TiN(111) with 1 ML NH on the next N sites and adsorbed NbCl₅, molecularly adsorbed at 1.08 per nm²; r2SCAN+rVV10 (remark: an idealized termination); deformation energy of the surface 0.09 eV; deformation energy of the adsorbate 0.30 eV; interaction energy of the deformed adsorbate and surface -2.11 eV; nonlocal dispersion term of the adsorption energy -0.48 eV; zero-point energy change on adsorption 0.00 eV; highest harmonic wavenumber of the adsorbate 447 cm-1
surface reaction SiH₄* → SiH₃* + H* over Ru(101̄5) in the presence of 1.8 adsorbed acac groups per nm², 1.69 nm² cell, acac: acetylacetonate; RPBE//rev-vdW-DF2 (remark: not checked against measurements; an adsorbed state may be short-lived; it may split as it lands); reaction energy (each species adsorbed separately) -0.21 eV
Cl-terminated Ge(100)-(2×1) (one Cl per dimer atom), N atom (in C8H24HfN4; bonded to 2 C and Hf; one of 3 alike) of reacted Hf(NMe2)4 (turned into C8H24ClHfN4 (with Cl from the slab, on Ge)), adsorbate coverage of 0.78 per nm²; r2SCAN on r2SCAN+rVV10 geometries (remark: other products may be lower); Bader charge of N (ground state) -1.29 e; Bader charge of N (with the core hole, counting its charge) -1.20 e; adsorbate's gain of Bader electrons with the core hole (which overstates the charge transfer) 0.18; range of the initial-state N 1s shifts over the like atoms (highest less lowest) 0.30 eV
formation of CH₂N* and H* from adsorbed CH₂NH on (010)-oriented ScSi with Sc/Si surface termination (Miller indices for c < a < b); rev-vdW-DF2 (remark: this method missed its lab check); activation barrier from the adsorbed reactant 1.05 eV; energy of the transition state relative to the gas-phase reactant -0.69 eV
bilayer of a-Al₂O₃ on top of a-InGaZnO₄, Ga atom (bonded to 4 O at 1.82 to 1.87 Å; 1.8 Å from the defect's centre; 2.5 Å into the amorphous InGaZnO4 from the interface) at an O vacancy (charge +2; 3.9 Å into the amorphous InGaZnO4 from the interface) in a stack; r2SCAN ΔSCF on HSE06 geometries (remark: atoms' shifts narrowly missed their lab check; one small model of the interface; includes a wider rearrangement of the stack; an unsure alignment); core-level Ga 2p binding-energy shift (relative to the same atom without the defect) 0.01 eV
gaseous SnCl2(OH), name: dichloro(hydroxo)tin; G0W0@ωB97X-D3(BJ)//ωB97X-D3(BJ) (remark: not checked against measurements); binding energy of occupied level 13 (counted from the highest, with levels of like energy grouped) 15.8 eV; binding energy of occupied level 14 (counted from the highest, with levels of like energy grouped) 17.6 eV; binding energy of occupied level 15 (counted from the highest, with levels of like energy grouped) 17.8 eV; binding energy of occupied level 16 (counted from the highest, with levels of like energy grouped) 25.0 eV; binding energy of occupied level 17 (counted from the highest, with levels of like energy grouped) 25.3 eV; binding energy of occupied level 18 (counted from the highest, with levels of like energy grouped) 30.8 eV
α-cristobalite SiO2(101) with 4.9 single silanols per nm², band of the torsion of OH bonded to Ge (mixed with the torsion of OH bonded to Si; the lower in wavenumber of 2 such; one mode per cell) at the reacting site after the step Ge-O-H* + Hf(NMe2)4 → Ge-O-Hf(NMe2)3* + HNMe2 (earlier: GeCl4 binds at O-H and loses Cl as HCl, then H2O replaces the grafted group's Cl with OH, releasing HCl (three times)), 1.6 nm² cell; GGA-PBEsol (remark: not checked against measurements; the product may have lower forms; less sure, as it couples to atoms that were held); infrared intensity (per cell, field normal to the surface) 4.4 km/mol
clean anatase TiO₂(101) surface, ordered monolayer of the thiol C11H25NS (R-SH → RS* + H*, R = 11-aminoundecyl, H* on a surface anion), surface density 2.58 molecules per nm², 1 in each cell; r2SCAN+rVV10 on rev-vdW-DF2 geometries (remark: this kind of calculation missed its lab check; such changes were mostly too negative; protons moved, so the layer isn't quite the equation's product); change in work function on coating (the step in the vacuum level, with no band bending) -1.10 eV
amorphous SiBCN containing 8 atomic percent hydrogen (modeled as Si₂₈B₂₄N₅₄C₈H₁₀), reaction B-C + CH3OH → B-OCH3 + H-C of one molecule with one B-C bond, one 1.65 Å bond picked for low TS energy, with 2 N and 1 C on the attacked B and 3 B and 1 Si on the leaving C, whose other bonds make 103°, 113° and 117° with the reacting bond; PBE0-D3(BJ) on r2SCAN+rVV10 geometries (remark: not checked against measurements; the glass is a bond-switching model; this glass's gap and easiest reactions may be those of defects); energy of the molecule beside the bond before it reacts (relative to the free gas and the empty glass) -0.75 eV
zinc-blende InP in F-43m, W on In's site, in its lowest form at each charge; HSE; relaxation volume (charge 0) -9.9 Å³; slope of the formation energy with tensile biaxial strain in the (001) plane (charge 0) 40 meV/%; slope of the formation energy with tensile strain under uniaxial stress along [110] (charge 0) 20 meV/%
a-GaZnO (Ga:Zn = 5:1), O atom (bonded to 2 Ga and 1 Zn at 1.82 to 2.01 Å), pristine, quenched model 5; LAK on r2SCAN geometries (remark: such values missed their lab check; a learned potential made the glass); quadrupole coupling C_Q of ¹⁷O 4.93 MHz
the aqueous cleavage of the Ga-As bond of Ga(OH)2(H2O)-AsH2 (a cluster model of GaAs) by HF, 1 further explicit water, etchant at 1 mol/L, a path on which the metal first binds the new group; ωB97M-V/C-PCM//B3LYP-D4 (remark: this method missed its lab check; the change with temperature is unreliable; the metal has fewer neighbors than in many solids, so may react far more easily than its film; the metal may hold too few waters; ωB97M-V's barriers on metals are below measured ones); log10 of the Eyring rate per bond in s⁻¹ (80 °C, 1 mol/L of etchant) -0.4
Aurivillius-phase SrBi₂Ta₂O₉ in #36, B at an interstitial site; r²SCAN; Bader charge of the B atom (defect charge +3) 2.39 e; Bader charge of the B atom (defect charge +1) 1.85 e
Al(CH3)2 adsorbed on Al-terminated RuAl(100) precovered with 11.2 CO per nm², 1.07 nm² cell; rev-vdW-DF2 (remark: the layer rearranges into a higher form than its reference, and a lower one may exist; an adsorbed state may be short-lived); net Bader charge on the adsorbate 0.90 e; work function change on adsorption -0.02 eV; highest harmonic wavenumber of the adsorbate 3117 cm-1
monoclinic ZrO₂ in #14, As incorporated on the Zr sublattice, total magnetization (μB): 1 for q = -2, 0 for q = -3; HSE (remark: one charge is never the lowest (negative U); the same atoms are lower as another defect; such values missed their lab check); relaxation energy (charge -2, from the geometry of charge -3) 1.16 eV; Huang Rhys factor (charge -2, from the geometry of charge -3) 36; effective phonon energy (charge -2, along the -2/-3 configuration coordinate) 27 meV; relaxation energy (charge -3, from the geometry of charge -2) 1.06 eV; Huang Rhys factor (charge -3, from the geometry of charge -2) 29; effective phonon energy (charge -3, along the -2/-3 configuration coordinate) 30 meV
ordered Hf₀.₅Zr₀.₅O₂ in #7, complex formed by F incorporated on the O sublattice and Y incorporated on the Hf sublattice, polar orthorhombic phase, Hf and Zr in alternate (001) planes, charge -1, spin 1/2, on the O site with 1 Hf and 2 Zr at a mean 2.11 Å, about C1 symmetry, nucleus: Hf with 7 O at 2.05 to 2.25 Å, 3.23 Å from the atom with the most spin; r2SCAN on HSE06 geometries (remark: this charge is never the stable one); net spin on the atom (in its Voronoi cell) 0.091 electrons
H interstitial near the SiO₂/4H-SiC(11̄00) interface, 1.8 Å from interface 2 in a-SiO₂, bonded to 1 O for q = +1 and to 1 O for q = -1; HSE (remark: one site in one model; involves a charge that breaks a bond of the interface's own; the H stays a proton, with its electrons on the stack's own atoms); net spin moment (charge state 0) 1 μB; length of the H atom's shortest bond, to O (charge state 0) 0.969 Å; intrinsic atomic orbital (IAO) charge of the H atom (charge state 0) 0.39 e; largest Hirshfeld spin of one atom, on C (charge state 0) 0.58 μB
A-La₂O₃, Co incorporated on the La sublattice, total magnetization (μB): 4 for q = 0, 3 for q = -1; HSE (remark: the host also self-traps holes; from an extrapolated curve; such barriers missed their lab check, and real ones can be far lower); classical capture barrier from the configuration-coordinate curves (hole capture at charge -1) 0.13 eV
cobalt interstitial in amorphous Nb₂O₅, charge state 0, averaged over the lowest-energy site in each cell; DD-PBE0 on r2SCAN geometries (remark: not checked against measurements; a learned potential made the glass; charge or spin leaves the guest in some cells; an electronic state is unsure); solution energy (against a free Co atom) -2.69 eV
clean GaAs(111)B-2×2, neutral Se atom on As's site, 1.66 nm² cell; HSE06-D3(BJ)//r2SCAN+rVV10 (remark: r2SCAN+rVV10 missed its lab check; the dopant has lost some of that site's bonds); segregation energy from the fifth atomic layer to an adatom's place (negative if favourable) -0.27 eV
an extra P atom in amorphous Ni60Nb40, relaxed from the largest voids, mean over sites; r²SCAN (remark: a learned potential made the glass); Bader charge of P (at rest) -0.96 e; Bader volume of P (at rest) 14.1 Å³; magnetic moment of P (at rest) 0 μB; distance from P to its nearest atom (at rest) 2.14 Å
amorphous In-Zn oxide (In:Zn = 1:2), O atom (bonded to 4 Zn; 2.85 Å from the defect) at an O vacancy with one H 2.5 Å away (charge -1; as H on metal; the missing O was bonded to 1 In and 3 Zn; the metals nearest to the vacant site are In at 1.6 Å, Zn at 1.8 Å, Zn at 1.8 Å, Zn at 2.1 Å and In at 3.4 Å); r²SCAN (remark: such values missed their lab check; a learned potential made the glass; it may ionize in a larger cell; metals trap two of the electrons, and in HSE06 such forms are almost never as stable as charge +1; the sign means little, as η is near 1); quadrupole coupling C_Q of ¹⁷O 1.18 MHz; field-gradient asymmetry η 0.94
Cl/Si(111) (initially one Cl atop each surface Si) with 7.8 × 10¹⁴ cm⁻² of the Cl replaced by F, recoil ejection of F from the surface, PKA: outermost F with 1 F–Si bond to the surface, direction: outward normal, cell: 1.15 nm², temperature: 0 K; r2SCAN molecular dynamics (remark: this method missed its lab check on differences between elements' cohesive energies); threshold recoil energy 6.68 eV; ratio of the threshold recoil energy to the frozen-atom removal energy 1.17
m-HfO₂, complex formed by C incorporated on the O sublattice and La incorporated on the Hf sublattice, ground-state configuration in each charge state; DD-r2SCAN (remark: the supercell may bias an open shell's anisotropy; not checked against measurements); lowest principal value of the elastic dipole (positive if it expands the crystal) (charge 0) 16.7 eV; middle principal value of the elastic dipole (positive if it expands the crystal) (charge 0) 24.5 eV; highest principal value of the elastic dipole (positive if it expands the crystal) (charge 0) 33.5 eV